Calculated properties

According to r²SCAN+rVV10, ordered Mg₀.₅Cd₀.₅Te in I4̄2d has a 4d orbital population per Cd atom (occupied states) of 10, a band center ε_4d − E_VBM of occupied Cd states of -7.97 eV, a 5s orbital population per Te atom (occupied states) of 1.9, a band center ε_5s − E_VBM of occupied Te states of -10.39 eV, a 5p orbital population per Te atom (occupied states) of 5.2 and a band center ε_5p − E_VBM of occupied Te states of -1.66 eV.

At the r2SCAN meta-GGA level, TlVO₃ in Pbcm shows a 6s orbital population per Tl atom (occupied states) of 1.9, a band center ε_6s − E_VBM of occupied Tl states of -2.26 eV, a 6p orbital population per Tl atom (occupied states) of 0.5, a band center ε_6p − E_VBM of occupied Tl states of -2.87 eV, a 3d orbital population per V atom (occupied states) of 3.0 and a band center ε_3d − E_VBM of occupied V states of -3.11 eV.

According to r2SCAN meta-GGA, ThCr2Si2-type LaCo2Si2 in I4/mmm has a 3p orbital population per Si atom (occupied states) of 2.9 and a Si 3p-band center vs. EF (occupied states) of -3.31 eV.

According to r2SCAN meta-GGA, Zn₃InAlO₆ in R3m has a 3d orbital population per Zn atom (occupied states) of 9.9, a band center ε_3d − E_VBM of occupied Zn states of -4.33 eV, a 5s orbital population per In atom (occupied states) of 0.5, a band center ε_5s − E_VBM of occupied In states of -5.05 eV, a 5p orbital population per In atom (occupied states) of 0.7 and a band center ε_5p − E_VBM of occupied In states of -3.46 eV.

At the r2SCAN meta-GGA level, La₂ScS₃ in P3̄m1 shows a 5d orbital population per La atom (occupied states) of 2.1, a 4f orbital population per La atom (occupied states) of 0.2, a La 4f-band center vs. EF (occupied states) of -2.46 eV, a 3d orbital population per Sc atom (occupied states) of 1.8, a Sc 3d-band center vs. EF (occupied states) of -3.33 eV and a 3p orbital population per S atom (occupied states) of 4.6.

According to r²SCAN+rVV10, BaAu2Br8 in I422 has a 5p orbital population per Ba atom (occupied states) of 6.0, a band center ε_5p − E_VBM of occupied Ba states of -11.57 eV, a 5d orbital population per Au atom (occupied states) of 9.2, a band center ε_5d − E_VBM of occupied Au states of -3.81 eV, a 4p orbital population per Br atom (occupied states) of 5.4 and a band center ε_4p − E_VBM of occupied Br states of -1.59 eV.

According to r²SCAN+U, CaYV₂O₆ in Pc has a 4d orbital population per Y atom (occupied states) of 1.2, a band center ε_4d − E_VBM of occupied Y states of -4.72 eV, a 3d orbital population per V atom (occupied states) of 3.0, a band center ε_3d − E_VBM of occupied V states of -3.34 eV, a 2p orbital population per O atom (occupied states) of 5.0 and a band center ε_2p − E_VBM of occupied O states of -4.18 eV.

According to r2SCAN meta-GGA, ScPtIn₂ in Cmcm has a 5p orbital population per In atom (occupied states) of 2.3 and an In 5p-band center vs. EF (occupied states) of -3.31 eV.

At the r²SCAN+rVV10 level, In₃SnBr₅ in P2₁2₁2₁ shows a 5s orbital population per In atom (occupied states) of 1.9, a band center ε_5s − E_VBM of occupied In states of -2.67 eV, a 5p orbital population per In atom (occupied states) of 0.9, a 5s orbital population per Sn atom (occupied states) of 1.9, a band center ε_5s − E_VBM of occupied Sn states of -5.55 eV and a 5p orbital population per Sn atom (occupied states) of 1.5.

According to r²SCAN+rVV10, YPo in Fm-3m has a 4d orbital population per Y atom (occupied states) of 2.2, an Y 4d-band center vs. EF (occupied states) of -3.10 eV, a 6p orbital population per Po atom (occupied states) of 4.5 and a Po 6p-band center vs. EF (occupied states) of -4.53 eV.

According to r²SCAN+U, K₃Zn₂NiF₉ in P3̄m1 has a 3p orbital population per K atom (occupied states) of 6.0, a band center ε_3p − E_VBM of occupied K states of -10.93 eV, a 3d orbital population per Zn atom (occupied states) of 10, a band center ε_3d − E_VBM of occupied Zn states of -3.50 eV, a 3d orbital population per Ni atom (occupied states) of 8.1 and a band center ε_3d − E_VBM of occupied Ni states of -1.89 eV.

According to r2SCAN meta-GGA, LaMgGa₃ in Cmcm has a 5d orbital population per La atom (occupied states) of 2.1, a La 5d-band center vs. EF (occupied states) of -1.97 eV, a 4f orbital population per La atom (occupied states) of 0.1, a La 4f-band center vs. EF (occupied states) of -1.49 eV, a 4s orbital population per Ga atom (occupied states) of 1.1 and a Ga 4s-band center vs. EF (occupied states) of -6.52 eV.

According to r2SCAN meta-GGA, AlAm₂TaO₆ in I4/m has a 5d orbital population per Ta atom (occupied states) of 2.5, a band center ε_5d − E_VBM of occupied Ta states of -7.19 eV, a 2p orbital population per O atom (occupied states) of 4.9 and a band center ε_2p − E_VBM of occupied O states of -6.17 eV.

At the r2SCAN meta-GGA level, Rb2Bi(IO3)5 in Aem2 shows a 5p orbital population per I atom (occupied states) of 2.2, a band center ε_5p − E_VBM of occupied I states of -4.96 eV, a 2p orbital population per O atom (occupied states) of 5.0 and a band center ε_2p − E_VBM of occupied O states of -2.23 eV.

According to r²SCAN+U, Ag2CoF6 in P21/c has a 4d orbital population per Ag atom (occupied states) of 9.6, a band center ε_4d − E_VBM of occupied Ag states of -1.48 eV, a 3d orbital population per Co atom (occupied states) of 6.6, a band center ε_3d − E_VBM of occupied Co states of -5.28 eV, a 2p orbital population per F atom (occupied states) of 5.7 and a band center ε_2p − E_VBM of occupied F states of -3.53 eV.

According to r2SCAN meta-GGA, HfNbBi in C2/m has a 6p orbital population per Bi atom (occupied states) of 3.4 and a Bi 6p-band center vs. EF (occupied states) of -2.94 eV.

At the r2SCAN meta-GGA level, K₂UO₂Se₂ in C2/m shows a 3p orbital population per K atom (occupied states) of 6.0, a band center ε_3p − E_VBM of occupied K states of -12.68 eV, a 6d orbital population per U atom (occupied states) of 2.3, a band center ε_6d − E_VBM of occupied U states of -3.58 eV, a 5f orbital population per U atom (occupied states) of 2.7 and a band center ε_5f − E_VBM of occupied U states of -2.27 eV.

According to r2SCAN meta-GGA, NiSiAsO in P4/nmm has a 4p orbital population per As atom (occupied states) of 3.5, an As 4p-band center vs. EF (occupied states) of -3.74 eV, a 2p orbital population per O atom (occupied states) of 4.7 and an O 2p-band center vs. EF (occupied states) of -7.56 eV.

According to r2SCAN meta-GGA, RbGa3(SeO3)2F6 in P63mc has a 4p orbital population per Rb atom (occupied states) of 6.0, a band center ε_4p − E_VBM of occupied Rb states of -8.24 eV, a 4s orbital population per Ga atom (occupied states) of 0.5, a band center ε_4s − E_VBM of occupied Ga states of -6.48 eV, a 4p orbital population per Ga atom (occupied states) of 0.7 and a band center ε_4p − E_VBM of occupied Ga states of -4.49 eV.

According to r²SCAN+rVV10, C₉H₂₁AuBr₅P in Cc has a 4p orbital population per Br atom (occupied states) of 5.3 and a band center ε_4p − E_VBM of occupied Br states of -1.50 eV.

At the r²SCAN+U level, BaSrLaWO6 in P-1 shows a 5d orbital population per W atom (occupied states) of 3.2, a band center ε_5d − E_VBM of occupied W states of -5.15 eV, a 2p orbital population per O atom (occupied states) of 5.0 and a band center ε_2p − E_VBM of occupied O states of -3.94 eV.

According to r2SCAN meta-GGA, Mg14AlSb in Amm2 has a 3p orbital population per Al atom (occupied states) of 3.1, an Al 3p-band center vs. EF (occupied states) of -2.94 eV, a 5s orbital population per Sb atom (occupied states) of 1.8, a Sb 5s-band center vs. EF (occupied states) of -9.77 eV, a 5p orbital population per Sb atom (occupied states) of 4.4 and a Sb 5p-band center vs. EF (occupied states) of -3.59 eV.

According to r2SCAN meta-GGA, NiGeAs in Pmn2₁ has a 3d orbital population per Ni atom (occupied states) of 8.8, a Ni 3d-band center vs. EF (occupied states) of -2.66 eV, a 4s orbital population per Ge atom (occupied states) of 1.6, a Ge 4s-band center vs. EF (occupied states) of -8.39 eV, a 4p orbital population per Ge atom (occupied states) of 2.6 and a Ge 4p-band center vs. EF (occupied states) of -3.60 eV.

At the r2SCAN meta-GGA level, WRuIr₂ in Ama2 shows a 5d orbital population per W atom (occupied states) of 4.8, a W 5d-band center vs. EF (occupied states) of -3.64 eV, a 4d orbital population per Ru atom (occupied states) of 7.2, a Ru 4d-band center vs. EF (occupied states) of -3.14 eV, a 5d orbital population per Ir atom (occupied states) of 7.8 and an Ir 5d-band center vs. EF (occupied states) of -4.00 eV.

According to r²SCAN+U+rVV10, Tl₂CuCrBr₆ in Fm3̄m has a 6s orbital population per Tl atom (occupied states) of 2.0, a band center ε_6s − E_VBM of occupied Tl states of -4.13 eV, a 6p orbital population per Tl atom (occupied states) of 0.8, a 3d orbital population per Cu atom (occupied states) of 9.7, a band center ε_3d − E_VBM of occupied Cu states of -1.10 eV and a 3d orbital population per Cr atom (occupied states) of 4.6.

According to r2SCAN meta-GGA, Ni3Ir2Cu in Fddd has a 3d orbital population per Ni atom (occupied states) of 8.8, a Ni 3d-band center vs. EF (occupied states) of -2.10 eV, a 5d orbital population per Ir atom (occupied states) of 8.0, an Ir 5d-band center vs. EF (occupied states) of -3.64 eV, a 3d orbital population per Cu atom (occupied states) of 9.7 and a Cu 3d-band center vs. EF (occupied states) of -2.98 eV.

At the r2SCAN meta-GGA level, RbMgScF₆ in Imma shows a 4p orbital population per Rb atom (occupied states) of 6.0, a band center ε_4p − E_VBM of occupied Rb states of -7.54 eV, a 3d orbital population per Sc atom (occupied states) of 1.0, a band center ε_3d − E_VBM of occupied Sc states of -2.52 eV, a 2p orbital population per F atom (occupied states) of 5.7 and a band center ε_2p − E_VBM of occupied F states of -1.59 eV.

According to r2SCAN meta-GGA, WRuIr₆ in P4/mmm has a 5d orbital population per W atom (occupied states) of 4.8, a W 5d-band center vs. EF (occupied states) of -3.94 eV, a 4d orbital population per Ru atom (occupied states) of 7.2, a Ru 4d-band center vs. EF (occupied states) of -3.12 eV, a 5d orbital population per Ir atom (occupied states) of 7.8 and an Ir 5d-band center vs. EF (occupied states) of -3.98 eV.

According to r²SCAN+rVV10, RaFe2Se4 in I4/m has a 3d orbital population per Fe atom (occupied states) of 6.4, a band center ε_3d − E_VBM of occupied Fe states of -3.51 eV, a 4p orbital population per Se atom (occupied states) of 4.8 and a band center ε_4p − E_VBM of occupied Se states of -2.52 eV.

According to r2SCAN meta-GGA, La₆RhIr₂Pd in R3 has a 5d orbital population per Ir atom (occupied states) of 8.0, an Ir 5d-band center vs. EF (occupied states) of -2.75 eV, a 4d orbital population per Pd atom (occupied states) of 9.2 and a Pd 4d-band center vs. EF (occupied states) of -3.65 eV.

According to r²SCAN+U, CsCr₂ThO₈ in P1̄ has a 5p orbital population per Cs atom (occupied states) of 6.0, a band center ε_5p − E_VBM of occupied Cs states of -7.84 eV, a 3d orbital population per Cr atom (occupied states) of 3.9, a band center ε_3d − E_VBM of occupied Cr states of -5.40 eV, a 6d orbital population per Th atom (occupied states) of 1.3 and a band center ε_6d − E_VBM of occupied Th states of -4.76 eV.

According to r2SCAN meta-GGA, Mg₅AgIn₂ in Imm2 has a 4d orbital population per Ag atom (occupied states) of 9.9, an Ag 4d-band center vs. EF (occupied states) of -5.25 eV, a 5s orbital population per In atom (occupied states) of 1.6, an In 5s-band center vs. EF (occupied states) of -5.75 eV, a 5p orbital population per In atom (occupied states) of 3.3 and an In 5p-band center vs. EF (occupied states) of -2.96 eV.